Crystal  Space group  System  Theory  Result
ScZrRh2  Fm-3m  -  SevenNet-l3i5 (machine-learned potential)  lowest Γ-point phonon frequency excluding acoustic modes (imaginary reported as negative) 46.27 cm^-1
La₃ZnAl₃Si₂  P6̄2m, hexagonal  -  PET-OMat-S (machine-learned potential)  lowest Γ-point phonon frequency excluding acoustic modes (imaginary reported as negative) 81.08 cm^-1
Hf₂Nb₂Al₃  P6/mmm, hexagonal  -  HISS  lowest Γ-point phonon frequency excluding acoustic modes (imaginary reported as negative) 94.83 cm^-1
AgSnGaF₆  P312, trigonal  -3% biaxial strain in the (11-20) plane  PBEsol  lowest Γ-point phonon frequency excluding acoustic modes (imaginary reported as negative) -35.06 cm^-1; direction-averaged optical dielectric constant 3.186; directionally averaged long-wavelength refractive index 1.785
Ba₂Cu  P3̄m1, trigonal  -  HSE06  lowest Γ-point phonon frequency excluding acoustic modes (imaginary reported as negative) 51.43 cm^-1
cubic manganese hexafluorozirconate  Fm3̄m, cubic  +1% biaxial strain in the (001) plane  PET-OMat-S (machine-learned potential)  lowest Γ-point phonon frequency excluding acoustic modes (imaginary reported as negative) 40.23 cm^-1
Ir3In2Al  P4/mmm  +3.6% biaxial strain in the (001) plane  PET-OMat-S (machine-learned potential)  lowest Γ-point phonon frequency excluding acoustic modes (imaginary reported as negative) 61.01 cm^-1
CaYCuSe₃  Cmcm, orthorhombic  -  PET-OMat-S (machine-learned potential)  lowest Γ-point phonon frequency excluding acoustic modes (imaginary reported as negative) 49.38 cm^-1
CsRb₂KH₄  Cmmm, orthorhombic  -  PET-OMAD-S (machine-learned potential)  lowest Γ-point phonon frequency excluding acoustic modes (imaginary reported as negative) 34.52 cm^-1
ZrTiSe₂Te₂  P3m1, trigonal  +1% uniaxial strain along [11-20]  r²SCAN+D3(BJ)  lowest Γ-point phonon frequency excluding acoustic modes (imaginary reported as negative) 24.22 cm^-1
AuNiO₂  R3̄m, rhombohedral  -  PBEsol  lowest Γ-point phonon frequency excluding acoustic modes (imaginary reported as negative) 118.8 cm^-1
Mg₃MoP₄  Pmn2₁, orthorhombic  -  HISS+SOC  lowest Γ-point phonon frequency excluding acoustic modes (imaginary reported as negative) 63.41 cm^-1
AlAsSiSe  P3m1  +2% uniaxial strain along [11-20], other dimensions held  rVV10  lowest Γ-point phonon frequency excluding acoustic modes (imaginary reported as negative) 66.78 cm^-1
Mg₄IrCu  I422, tetragonal  -  PET-OMat-S (machine-learned potential)  lowest Γ-point phonon frequency excluding acoustic modes (imaginary reported as negative) 105.0 cm^-1
ordered In₀.₂Ga₀.₈Sb  I4̄m2, tetragonal  -  HSE06  lowest Γ-point phonon frequency excluding acoustic modes (imaginary reported as negative) 41.36 cm^-1
SrIr₂Si₂  I4/mmm, tetragonal  -  PET-OMAD-S (machine-learned potential)  lowest Γ-point phonon frequency excluding acoustic modes (imaginary reported as negative) 130.6 cm^-1